* cubic Mo (molybdenum) (Im-3m, no. 229), substrate-free layer, 1.1 nm thick, parallel to the (100) plane, slab of 7 atomic layers, ordered H adlayer (10.1 atoms/nm²) on the top surface, 300 K, transport along [011]: r²SCAN (remark: not checked against measurements) ballistic conductance per width (Fermi level shifted by -0.2 eV) 11.8 G₀/nm, ballistic conductance per width (Fermi level shifted by -0.1 eV) 11.9 G₀/nm, ballistic conductance per width (Fermi level shifted by +0.1 eV) 11.8 G₀/nm, ballistic conductance per width (Fermi level shifted by +0.2 eV) 11.8 G₀/nm
* wurtzite-type GaN with calcium substituted on 16.7% and zirconium on 16.7% of the cation sites, stress-free, one Ga32Ca8Zr8N48 SQS, most favourable unconstrained ferroelectric reversal path identified in a cell of 48 f.u.: r2SCAN+rVV10 volume per cation site (at the transition state) 26.27 Å³, c/a ratio (at the transition state) 1.600, theoretical band gap (at the transition state) 1.99 eV
* the gas-phase dissociative ionization e⁻ + SbOCl → SbCl⁺ + O + 2 e⁻: CCSD(T)//ωB97X-D3(BJ) (remark: not checked against measurements) thermochemical threshold energy at 0 K 12.93 eV
* W (110), bare, HfCl4 adsorbed on a full inhibitor layer of butylamine (bound by BuNH2 → C4H10N* + ½ H2; 6.1 per nm²), 1.48 nm² periodic slab, gas held at 10 Pa: transition-state theory on rev-vdW-DF2//r2SCAN+rVV10 (remark: not checked against measurements; with estimated vibrations) log10 of the equilibrium fractional coverage by the intact molecule, ignoring reactions (250 °C) -10.6
* TiO2 in the amorphous state, reaction Ti-O + H2O → Ti-OH + H-O of one molecule with one Ti-O bond, in the product state after cleavage of one typical Ti–O bond (length 1.77 Å, Ti–O–Ti angle 155°, Ti center bound to 6 O, departing O to 2 Ti): r2SCAN+rVV10 (remark: a learned potential made the glass; other bonds change too; the attacked bond doesn't fully break) Bader charge of the attacked Ti 2.32 e, Bader charge of the leaving O -1.27 e, Bader charge of the molecule's O -1.19 e, Bader charge of the transferred H 0.64 e
* near-interface Si dangling bond backed by three Si, SiO2 on Si(001), Si side of interface 2, d = 0.8 Å: r²SCAN (remark: one site in one model; the same calculation in HSE06 failed its lab check) effective correlation energy U (charge 0) 0.93 eV
* polar orthorhombic Hf0.5Zr0.5O2 (space group Pca2_1) with 12.5% of the cations replaced by Al and 12.5% by Ta, fully relaxed, single Hf12Zr12Al4Ta4O64 SQS: r2SCAN+rVV10 (remark: not checked against measurements) lattice constant a 5.286 Å, lattice constant b 4.956 Å, lattice constant c 5.024 Å
* a-InZnO (In:Zn = 2:1), In atom (bonded to 6 O at 2.05 to 2.30 Å), quenched, defect-free, sample ID 2: r²SCAN (remark: such values missed their lab check, which had only other elements; a learned potential made the glass) quadrupole coupling C_Q of ¹¹⁵In -170 MHz, field-gradient asymmetry η 0.55
* aqueous reaction of NH3 with Si(NHSiH3)2F–NHSiH3 (a molecular model of silicon nitride) to cleave the Si–N linkage, 3 extra explicit H2O, [etchant] = 1 M, associative pathway: ωB97M-V/C-PCM//B3LYP-D4 (remark: this method missed its lab check) Gibbs energy of the third intermediate relative to the separated reactants (adduct, 25 °C) 62.4 kJ/mol, Gibbs energy of the fourth transition state relative to the separated reactants (Si-N breaks, 25 °C) 74.4 kJ/mol, Gibbs energy of the product complex relative to the separated reactants (25 °C) 4.2 kJ/mol
* Langmuir–Hinshelwood step H2* + Cl* → HCl* + H* on N/Ti-terminated TiN(100): harmonic transition-state theory on RPBE//rev-vdW-DF2 (remark: freeing the products takes more than this barrier; a reactant or product has no intact minimum) log10 of the forward rate constant in s⁻¹ (200 °C, per site at unit coverages) -5.9, log10 of the forward rate constant in s⁻¹ (300 °C, per site at unit coverages) -2.7, log10 of the forward rate constant in s⁻¹ (400 °C, per site at unit coverages) -0.4
* H2O + Cl → HCl + OH reaction with all species adsorbed on Rh(111): rev-vdW-DF2 (remark: this method missed its lab check; only an estimate, as no saddle converged; the top lies below the separated reactants or products) activation barrier from the separately adsorbed reactants 1.46 eV
* Si(100) 2×1 with both atoms of every dimer bearing one H, etch step (*Si)2SiF2 + HF(g) + HF(g) → (*Si)SiF3 + *SiH + HF(g) (HF breaking the Si-Si back bond, with a second HF as the proton's relay; once the site has reacted with 1 HF), 1.18 nm² slab cell: r2SCAN+rVV10 zero-point correction to the co-adsorption energy of both molecules before reaction 0.14 eV
* vanadium on W's site in free-standing monolayer WSe2 (2H) under 2% biaxial tension: HSE06 (remark: a hybrid suits the metal reservoir poorly; a lower bound, as the guest's own compounds aren't counted; not checked against measurements) formation energy when neutral (W-rich, with V from bcc V) -0.29 eV, formation energy when neutral (Se-rich, with V from bcc V) -2.20 eV
* SiH3(NEt2) adsorbed on amorphous HfO2 with 6.7 OH per nm², intact molecule, surface coverage 0.84 nm^-2: r2SCAN+rVV10 (remark: not checked against measurements; one small patch, and a learned potential made the glass) adsorption energy (negative if bound) -1.13 eV
* initially bare bixbyite In2O3(111), after replacing 6.8 O per nm² by 2 F each, reaction O(surface) + 2 HF(g) → 2 F(surface) + H2O(g), 1.78 nm² cell: rev-vdW-DF2//r2SCAN+rVV10 (remark: not checked against measurements; a rebuilt layer, which a real surface needn't reach) mean reaction energy (from zero up to this coverage) -1.34 eV, mean reaction energy (from 5.1 per nm² up to this coverage) -1.17 eV
* elementary step CCCCC* → CCC* + C2* on Al3Sc(111) with mixed Al/Sc termination: optB88-vdW//rev-vdW-DF2 (remark: the same calculation in rev-vdW-DF2 missed its lab check; the surface itself rearranges) activation barrier from the adsorbed reactant 1.14 eV
* clean Si(001)-2×1, calculated in a cell of four dimers, neutral C atom on Si's site, 1.18 nm² cell: r2SCAN+rVV10 (remark: this method missed its lab check) segregation energy from the ninth atomic layer to the top atomic layer (negative if favourable) -0.82 eV, segregation energy from the ninth atomic layer to the second atomic layer (negative if favourable) -0.14 eV, segregation energy from the ninth atomic layer to the third atomic layer (between the dimer rows) (negative if favourable) 0.50 eV, segregation energy from the ninth atomic layer to the third atomic layer (under a dimer row) (negative if favourable) -0.67 eV, segregation energy from the ninth atomic layer to the fourth atomic layer (between the dimer rows) (negative if favourable) 0.40 eV, segregation energy from the ninth atomic layer to the fourth atomic layer (under a dimer row) (negative if favourable) -0.65 eV
* aqueous cleavage of the Si-N bond of Si(SiH3)(NH2)2-NHSiH3 (a cluster model of silicon-rich nitride) by acid hydrolysis with H3O⁺, 3 extra explicit H2O, [etchant] = 1 M, associative alternative to the lowest pathway found: ωB97M-V/C-PCM//B3LYP-D4 (remark: this method missed its lab check; ωB97M-V's Si-N barriers are far below those from measured etch rates) Gibbs energy barrier at 25 °C (largest rise from the reactants or any minimum reached first) 90.2 kJ/mol
* hydroxyl-covered (0001) face of alpha-Al2O3 bearing 15.3 bridged OH groups per square nanometre, surface O atom (bonded to H and 2 Al, and to B of the adsorbate; donating 2 H bonds to O; 0.1 Å above the adsorbate-free surface's top heavy atom) beside intact adsorbed BH3, surface coverage 0.73 nm⁻²: r2SCAN ΔSCF on r2SCAN+rVV10 geometries (remark: its lab check passed, but had no case like this) core-level O 1s binding energy (from the vacuum level of the adsorbate-free surface, calibrated to one measured line) 536.90 eV, core-level O 1s binding-energy shift (relative to the substrate's own line) 2.66 eV, initial-state part of the O 1s shift (relative to the substrate's own line) 2.07 eV, final-state (screening) part of the O 1s shift (relative to the substrate's own line) 0.59 eV
* 180° domain boundary on (31-40) in wurtzite AlN, IDB*-type boundary kinked every 3½ cells, advancing by displacement of its kinks, biaxially strained by +1% in the plane normal to the polar axis: HSE06 on r2SCAN+rVV10 geometries (remark: not checked against measurements) wall energy 262.8 mJ/m², barrier for the whole wall to move one step 130.9 mJ/m²
* TiN(001)/a-ZrO2/TiN(001) (+5.2 O/nm²), Zr atom (bonded to 7 O at 2.06 to 2.34 Å and 1 N at 2.64 Å; 2.5 Å into the amorphous ZrO2 from the electrode's outer plane) in a stack: LAK ΔSCF on r2SCAN geometries (remark: atoms' shifts narrowly missed their lab check; one small model of the interface; the shift's zero is unsure by a few tenths of an eV) core-level Zr 3d binding-energy shift (relative to the mean line 3 to 5.5 Å from the metal in the amorphous ZrO2) -0.12 eV
* gaseous MoCp(OMe), name: (cyclopentadienyl)(methoxo)molybdenum: ωB97X-D3(BJ) zero-point energy 3.418 eV
* CNC(CH2)NC adsorbed on the Ni(111) surface: RPBE//rev-vdW-DF2 (remark: the same calculation in rev-vdW-DF2 missed its lab check) formation energy (against CH4(g), NH3(g) and H2(g)) 7.74 eV
* protolysis transition state (TaF5 + (CH3)2NNH2 → Ta(CH3N(CH3)NH)F4 + HF, gas phase), along the singlet reaction coordinate: ωB97X-D3(BJ) magnitude of the imaginary frequency 545 cm-1, total Hirshfeld charge on the first reactant's atoms -0.32 e